Simulation summary

Formula & Case & Theory & Remark & Result \\
\hline
bare Cu(111) & reaction [C4H10O3P]* + Ru(tmm)(CO)3 → [C4H10O3P]Ru(tmm)(CO)2* + CO (Ru(tmm)(CO)3 = tricarbonyl(trimethylenemethane)ruthenium) at a full inhibitor layer of butylphosphonic acid (bound by BuPO3H2 → PC4H10O3* + ½ H2; 5.4 per nm²), 1.48 nm² cell, gas at 10 Pa & transition-state theory on optB88-vdW//r2SCAN+rVV10 & not checked against measurements; from a constrained structure, not a true saddle; the final products' energy is unknown; with estimated vibrations & log10 of the net turnover frequency in s⁻¹ at 150 °C, neglecting competing reactions -60.3; log10 of the net turnover frequency in s⁻¹ at 250 °C, neglecting competing reactions -48.9; log10 of the net turnover frequency in s⁻¹ at 350 °C, neglecting competing reactions -41.1 \\
amorphous SiO$_{2}$ film surface with an areal OH density of 4.1/nm² & reaction O-[C3H9Si]* + ZrCl4 → O-ZrCl3* + [C3H9Si]Cl at a full inhibitor layer of (dimethylamino)trimethylsilane (bound by SiMe3(NMe2) + H* → SiC3H9* + C2H7N; 2.8 per nm²), less one molecule per cell,, at a gas pressure of 10 Pa, in a 1.45 nm² simulation cell & transition-state theory on r2SCAN+rVV10 & not checked against measurements; one patch of a glass that a learned potential made; the slab has a lower form; with estimated vibrations & log10 of the net turnover frequency in s⁻¹ at 150 °C, neglecting competing reactions -9.1; log10 of the net turnover frequency in s⁻¹ at 250 °C, neglecting competing reactions -7.4; log10 of the net turnover frequency in s⁻¹ at 350 °C, neglecting competing reactions -6.3 \\
wz-CoO(0001) with 5.7 bridging OH nm⁻², as a model of the native oxide on cobalt & reaction Hf(NEtMe)4 → Hf(NEtMe)3* + NEtMe* (with further changes of bonds; Hf(NEtMe)4 = tetrakis(ethylmethylamido)hafnium), at a gas pressure of 10 Pa, in a 1.40 nm² simulation cell & transition-state theory on HSE06-D3(BJ)//r2SCAN+rVV10 & r2SCAN+rVV10 missed its lab check on sticking probabilities; a higher saddle may lie on the way; includes a rearrangement of the surface; other bonds change too; the product can fall back, so it assumes a further step that takes 1 s; with estimated vibrations & log10 of the net turnover frequency in s⁻¹ at 150 °C, neglecting competing reactions 3.4; log10 of the net turnover frequency in s⁻¹ at 250 °C, neglecting competing reactions 3.5; log10 of the net turnover frequency in s⁻¹ at 350 °C, neglecting competing reactions 0.6; log10 of the net turnover frequency in s⁻¹ at 450 °C, neglecting competing reactions -2.2 \\
amorphous HfO$_{2}$ film surface with an areal OH density of 6.7/nm² & reaction [CH3S]* + HfCp(NMe2)3 → NMe2* + [CH3S]Hf(C5H5)(NMe2)2 (HfCp(NMe2)3 = (cyclopentadienyl)tris(dimethylamido)hafnium) at a full inhibitor layer of methanethiol (bound by MeSH + OH* → CH3S* + H2O; 3.3 per nm²), less one molecule per cell,, at a gas pressure of 10 Pa, in a 1.19 nm² simulation cell & transition-state theory on optB88-vdW//r2SCAN+rVV10 & not checked against measurements; one patch of a glass that a learned potential made; with estimated vibrations & log10 of the net turnover frequency in s⁻¹ at 150 °C, neglecting competing reactions -4.8; log10 of the net turnover frequency in s⁻¹ at 250 °C, neglecting competing reactions -4.0; log10 of the net turnover frequency in s⁻¹ at 350 °C, neglecting competing reactions -4.2 \\
amorphous Si3N4 with 4.3 NH2 and 4.3 NH per nm² & reaction N-H* + HfCp(NMe2)3 → N-Hf(C5H5)(NMe2)2* + HNMe2 (HfCp(NMe2)3 = (cyclopentadienyl)tris(dimethylamido)hafnium) at a full inhibitor layer of pivalic acid (bound by tBuCOOH + NH2* → C5H9O2* + NH3; 3.4 per nm²), less one molecule per cell,, 1.16 nm² cell, gas at 10 Pa & transition-state theory on optB88-vdW//r2SCAN+rVV10 & not checked against measurements; from a constrained structure, not a true saddle; its edge-sharing tetrahedra may be unusually reactive; one patch of a glass that a learned potential made; the final products' energy is unknown; the slab has a lower form; with estimated vibrations & log10 of the net turnover frequency in s⁻¹ at 150 °C, neglecting competing reactions -38.1; log10 of the net turnover frequency in s⁻¹ at 250 °C, neglecting competing reactions -31.6; log10 of the net turnover frequency in s⁻¹ at 350 °C, neglecting competing reactions -27.2 \\
amorphous Al$_{2}$O$_{3}$ film surface with an areal OH density of 7.2/nm² & reaction C2H5S2* + H* → ethanedithiol at a full inhibitor layer of 1,2-ethanedithiol (bound by ethanedithiol + OH* → C2H5S2* + H2O; 2.7 per nm²), 1.11 nm² of surface per supercell & transition-state theory on ωB97M-V//r2SCAN+rVV10 & r2SCAN+rVV10 missed its lab check on layers' densities and losses; one patch of a glass that a learned potential made; the loss may only thin the layer; the reference surface relaxed to a lower form; the slab has a lower form & log10 of the net turnover frequency in s⁻¹ at 150 °C, neglecting competing reactions 4.9; log10 of the net turnover frequency in s⁻¹ at 250 °C, neglecting competing reactions 7.3; log10 of the net turnover frequency in s⁻¹ at 350 °C, neglecting competing reactions 8.9; log10 of the net turnover frequency in s⁻¹ at 450 °C, neglecting competing reactions 10.0 \\
bare Mo(110) & reaction SiMe2(nOct)(NMe2) → C12H28NSi* + H* (by C-H scission; SiMe2(nOct)(NMe2) = (dimethylamino)dimethyl(octyl)silane), 1.54 nm² cell, gas at 10 Pa & transition-state theory on optB88-vdW//r2SCAN+rVV10 & r2SCAN+rVV10 missed its lab check on sticking probabilities; assumes that the H is carried off; crowded by its periodic images & log10 of the net turnover frequency in s⁻¹ at 150 °C, neglecting competing reactions 4.2; log10 of the net turnover frequency in s⁻¹ at 250 °C, neglecting competing reactions 4.2; log10 of the net turnover frequency in s⁻¹ at 350 °C, neglecting competing reactions 4.2; log10 of the net turnover frequency in s⁻¹ at 450 °C, neglecting competing reactions 4.1 \\
amorphous TiO$_{2}$ film surface with an areal OH density of 4.1/nm² & reaction Ru(tmm)(CO)3 → Ru(tmm)(CO)2* + CO (Ru(tmm)(CO)3 = tricarbonyl(trimethylenemethane)ruthenium) at a full inhibitor layer of acetic acid (bound by AcOH + OH* → C2H3O2* + H2O; 4.1 per nm²), at a gas pressure of 10 Pa, in a 1.46 nm² simulation cell & transition-state theory on optB88-vdW//r2SCAN+rVV10 & not checked against measurements; an unconfirmed saddle; one patch of a glass that a learned potential made; with estimated vibrations & log10 of the net turnover frequency in s⁻¹ at 150 °C, neglecting competing reactions -12.2; log10 of the net turnover frequency in s⁻¹ at 250 °C, neglecting competing reactions -10.0; log10 of the net turnover frequency in s⁻¹ at 350 °C, neglecting competing reactions -8.5 \\
Si(100)-(2×1), with one H on each dimer atom & reaction SiH2I2 → SiH2I* + I* (opening one of the surface's Si-Si bonds), 1.18 nm² cell, gas at 10 Pa & transition-state theory on ωB97M-V//r2SCAN+rVV10 & r2SCAN+rVV10 missed its lab check on sticking probabilities; with estimated vibrations & log10 of the net turnover frequency in s⁻¹ at 150 °C, neglecting competing reactions -19.4; log10 of the net turnover frequency in s⁻¹ at 250 °C, neglecting competing reactions -15.7; log10 of the net turnover frequency in s⁻¹ at 350 °C, neglecting competing reactions -13.2; log10 of the net turnover frequency in s⁻¹ at 450 °C, neglecting competing reactions -11.3 \\
bare ruthenium(0001) & reaction Ti(NMe2)4 → C8H23N4Ti* + H* (by C-H scission; Ti(NMe2)4 = tetrakis(dimethylamido)titanium) at a full inhibitor layer of acetylacetone (enol) (bound by Hacac → C5H7O2* + ½ H2; 2.5 per nm²), at a gas pressure of 10 Pa, in a 1.57 nm² simulation cell & transition-state theory on r2SCAN+rVV10 & not checked against measurements; a product has no bond to the surface, and might desorb; assumes that the H is carried off; the inhibitors move aside, over an unknown barrier; with estimated vibrations & log10 of the net turnover frequency in s⁻¹ at 150 °C, neglecting competing reactions -12.1; log10 of the net turnover frequency in s⁻¹ at 250 °C, neglecting competing reactions -11.1; log10 of the net turnover frequency in s⁻¹ at 350 °C, neglecting competing reactions -10.4 \\
hydroxylated m-ZrO$_{2}$($\bar{1}$11) slab carrying 4.5 bridging OH per nm² & reaction C6H6N* + H* → aniline at a full inhibitor layer of aniline (bound by aniline + OH* → C6H6N* + H2O; 2.3 per nm²), 1.33 nm² of surface per supercell & transition-state theory on ωB97M-V//r2SCAN+rVV10 & r2SCAN+rVV10 missed its lab check on layers' densities and losses & log10 of the net turnover frequency in s⁻¹ at 150 °C, neglecting competing reactions -3.0; log10 of the net turnover frequency in s⁻¹ at 250 °C, neglecting competing reactions 1.0; log10 of the net turnover frequency in s⁻¹ at 350 °C, neglecting competing reactions 3.6; log10 of the net turnover frequency in s⁻¹ at 450 °C, neglecting competing reactions 5.6 \\
Mo native oxide, modeled as a-MoO$_{3}$ with 4.1 OH/nm² & reaction O-H* + SiMe3(NMe2) → O-SiMe3* + HNMe2 (SiMe3(NMe2) = (dimethylamino)trimethylsilane), at a gas pressure of 10 Pa, in a 1.46 nm² simulation cell & transition-state theory on rev-vdW-DF2//r2SCAN+rVV10 & this method missed its lab check on sticking probabilities; a lower, reacted state exists; an electron probably moves on adsorption; from a constrained structure, not a true saddle; one patch of a glass that a learned potential made; the adsorbed molecule is an ion; with estimated vibrations & log10 of the net turnover frequency in s⁻¹ at 150 °C, neglecting competing reactions 1.3; log10 of the net turnover frequency in s⁻¹ at 250 °C, neglecting competing reactions 0.5; log10 of the net turnover frequency in s⁻¹ at 350 °C, neglecting competing reactions 0.0; log10 of the net turnover frequency in s⁻¹ at 450 °C, neglecting competing reactions -0.4 \\
bare W(110) & reaction Ru(acac)2(CO)2 → Ru(acac)(CO)2* + acac* (Ru(acac)2(CO)2 = bis(acetylacetonato)dicarbonylruthenium), 1.48 nm² cell, gas at 10 Pa & transition-state theory on rev-vdW-DF2//r2SCAN+rVV10 & this method missed its lab check on sticking probabilities; crowded by its periodic images; the adsorbed molecule has a nearly broken bond; the product can fall back, so it assumes a further step that takes 1 s; the saddle covers only part of the step & log10 of the net turnover frequency in s⁻¹ at 150 °C, neglecting competing reactions 0.7; log10 of the net turnover frequency in s⁻¹ at 250 °C, neglecting competing reactions 0.4; log10 of the net turnover frequency in s⁻¹ at 350 °C, neglecting competing reactions 0.2; log10 of the net turnover frequency in s⁻¹ at 450 °C, neglecting competing reactions 0.0 \\
OH-covered Cu$_{2}$O(100) (5.6 bridging OH per nm²), a model for native Cu oxide & reaction O-H* + RuO4 → O-RuO3(OH)*, at a gas pressure of 10 Pa, in a 1.43 nm² simulation cell & transition-state theory on r2SCAN+rVV10 & this method missed its lab check on sticking probabilities; a lower path may exist; a structure isn't fully relaxed; an electron probably moves on adsorption; the path was followed in a higher electronic state; the product can fall back, so it assumes a further step that takes 1 s & log10 of the net turnover frequency in s⁻¹ at 150 °C, neglecting competing reactions -4.8; log10 of the net turnover frequency in s⁻¹ at 250 °C, neglecting competing reactions -4.2; log10 of the net turnover frequency in s⁻¹ at 350 °C, neglecting competing reactions -3.8; log10 of the net turnover frequency in s⁻¹ at 450 °C, neglecting competing reactions -3.5 \\
clean TiN(100) surface & reaction MoF6 → MoF5* + F*, at a gas pressure of 10 Pa, in a 1.16 nm² simulation cell & transition-state theory on rev-vdW-DF2//r2SCAN+rVV10 & this method missed its lab check on sticking probabilities; a structure isn't fully relaxed; the path was followed in a higher electronic state & log10 of the net turnover frequency in s⁻¹ at 150 °C, neglecting competing reactions 4.2; log10 of the net turnover frequency in s⁻¹ at 250 °C, neglecting competing reactions 4.2; log10 of the net turnover frequency in s⁻¹ at 350 °C, neglecting competing reactions 4.2; log10 of the net turnover frequency in s⁻¹ at 450 °C, neglecting competing reactions 4.1 \\
amorphous Ta$_{2}$O$_{5}$ film surface with an areal OH density of 4.7/nm² & reaction O-H* + Ru(EtCp)2 → O-Ru(EtCp)* + EtCpH (Ru(EtCp)2 = bis(ethylcyclopentadienyl)ruthenium) at a full inhibitor layer of butanethiol (bound by BuSH + OH* → C4H9S* + H2O; 3.1 per nm²), at a gas pressure of 10 Pa, in a 1.27 nm² simulation cell & transition-state theory on HSE06-D3(BJ)//r2SCAN+rVV10 & not checked against measurements; from a constrained structure, not a true saddle; one patch of a glass that a learned potential made; the separated products may be too high; the slab has a lower form; with estimated vibrations & log10 of the net turnover frequency in s⁻¹ at 150 °C, neglecting competing reactions -13.3; log10 of the net turnover frequency in s⁻¹ at 250 °C, neglecting competing reactions -11.1; log10 of the net turnover frequency in s⁻¹ at 350 °C, neglecting competing reactions -9.6 \\